Computed values

DD-PBE0 on HSE06 geometries run on wurtzite GaN (space group #186), pair made of zinc incorporated on the gallium sublattice and zinc incorporated on the gallium sublattice, charge -1, spin 1/2, about Cs symmetry, nucleus: Ga with 4 N at 1.93 to 1.96 Å, 4.91 Å from the atom with the most spin, mean of 2 alike finished: ⁶⁹Ga quadrupole coupling constant = -5.45 MHz, Voronoi spin population of the atom = 0.003 electrons
DD-PBE0 on HSE06 geometries run on beta-Ga2O3 (space group C2/m), Mg on Ga's site next to Si on Ga's site, charge +1, spin 1/2, on the Ga site with 4 O at a mean 1.84 Å and the Ga site with 6 O at a mean 2.00 Å, about C1 symmetry, nucleus: Ga with 4 O at 1.81 to 1.92 Å, 1.92 Å from the atom with the most spin finished: ⁶⁹Ga quadrupole coupling constant = 36.7 MHz, Voronoi spin population of the atom = -0.005 electrons